DFT results

We ran DFT-PBEsol on the (010) face of ZnSnAsSb in Cc, no. 9 (8.6 Å film) and found that its surface energy σ is 0.6 J m-2.
When the (100) face of NaCuF<sub>3</sub> in Pnma, no. 62 (11.1 Å film) is calculated with hybrid DFT (HSE06), the surface energy σ is 0.3 J m-2.
When the (0001) surface of RhAl3 in P63/mmc (15.5 Å film) is calculated with rev-vdW-DF2 (remark: doubtful: it includes the strain energy of another functional's geometry), the surface energy σ is 1.5 J m-2.
We ran rMS-RPBEl on the (101) face of AuAl in P4/nmm, no. 129 (8.8 Å film) (remark: doubtful: it includes the strain energy of another functional's geometry) and found that its surface energy σ is 1.2 J m-2.
We ran DFT-PBEsol on the (001) surface of Ir2NiGe4 in C2/m (11.1 Å film) and found that its surface energy σ is 1.5 J m-2.
When the (110) face of Zr<sub>3</sub>Fe<sub>2</sub>Cu in P4/mmm, no. 123 (8.8 Å film) is calculated with EAM (force field), the surface energy σ is 2.2 J m-2.
We ran DFT-PBEsol on the (101) surface of PdS in P42/mmc (12.1 Å film) and found that its surface energy σ is 0.7 J m-2.
When the (100) face of ZnAlNO in Pca2<sub>1</sub>, no. 29 (8.2 Å film) is calculated with DFT (r2SCAN), the surface energy σ is 1.7 J m-2.